First-principles data

Compound & System & Functional & Remark & Initial-state O 1s binding-energy shift (relative to its element's mean in the defect-free film) [eV] & Initial-state O 1s binding-energy shift (relative to the same atom without the defect) [eV] \\
\hline
amorphous InGaZnO4 (cooled at 270 K/ps) & O atom (bonded to 3 Zn; to 4 Zn without the defect; 2.69 Å from the defect) at interstitial H (charge +1; as a hydroxyl; nearest metals Zn at 2.3 Å, In at 2.6 Å, Ga at 2.6 Å, Zn at 2.7 Å and In at 3.0 Å) & r²SCAN & not checked against measurements; a learned potential made the glass; without the cell's charged background, about 0.2 eV higher per unit of positive charge; with the core hole its sign may differ & -0.38 & -0.82 \\
amorphous In-Ga-Zn oxide (In:Ga:Zn = 4:1:1) & O atom (bonded to 3 In and 1 Zn; 2.88 Å from the defect) at interstitial H (charge +1; as a hydroxyl; nearest metals Zn at 2.2 Å, Zn at 2.3 Å, In at 2.7 Å, In at 2.7 Å and In at 2.8 Å) & r²SCAN & not checked against measurements; a learned potential made the glass; includes a lasting rearrangement of the glass; without the cell's charged background, about 0.2 eV higher per unit of positive charge; with the core hole its sign may differ & 0.18 & -0.10 \\
amorphous 2:2:1 indium-gallium-zinc oxide & O atom (bonded to 1 In, 1 Ga and 1 Zn; 2.71 Å from the defect) at interstitial H (charge -1; as H on metal; nearest metals Ga at 1.6 Å, In at 2.5 Å, Zn at 3.3 Å, Zn at 3.3 Å and In at 3.3 Å) & r²SCAN & not checked against measurements; a learned potential made the glass; usually not the lowest form at this charge; without the cell's charged background, about 0.2 eV higher per unit of positive charge; with the core hole its sign may differ & -0.84 & -0.05 \\
amorphous 1:3:2 indium-gallium-zinc oxide & O atom (bonded to 2 Ga and 2 Zn; 2.91 Å from the defect) at an O vacancy (charge 0; the missing O was bonded to 1 Ga and 3 Zn; nearest metals Zn at 1.4 Å, Ga at 1.6 Å, Zn at 2.0 Å, Zn at 2.0 Å and Ga at 3.1 Å) & r²SCAN & not checked against measurements; a learned potential made the glass; with the core hole its sign may differ & 0.12 & 0.07 \\